Simulation summary

| Formula | Symmetry | Method | r2SCAN+U Reuss bulk modulus B_R at 300 K [GPa] |
|---|---|---|---|
| Pt2TiO6 | P21212 | r2SCAN+U, Reuss's bound at 300 K | 219.6 |
| TiTaO4 | P-421m | r2SCAN+U, Reuss's bound at 300 K | 221.2 |